α-cristobalite SiO2(101) surface with 4.9 single silanol groups per nm², band of the O-H stretch of hydrogen-bonded OH bonded to Hf and Si (one mode per cell) at the reacting site after the step O-Hf(C5H5)(OH)2* + H2O → O-Hf(OH)3* + CpH (earlier: HfCp(NMe2)3 binds at O-H and loses NMe2 as HNMe2, then H2O replaces the grafted group's NMe2 with OH, releasing HNMe2 (twice)), in-plane cell area of 1.6 nm²
functional: r2SCAN+rVV10
remark: such values missed their lab check in r2SCAN+rVV10; the product may have lower forms
ω_harm: 3444 cm-1
harmonic freq. (deuterated, H → D): 2508 cm-1